| crystal | space group | system | theory | E_strain [meV/atom] | uniaxial stress σ (positive in tension) [GPa] |
|---|---|---|---|---|---|
| W₂Mo₂S₅Te₃ | #156 | uniaxial [112̄0] strain of -2.4% | PET-OMat-S+D3(BJ) (machine-learned potential) | 6.357 | -4.393 |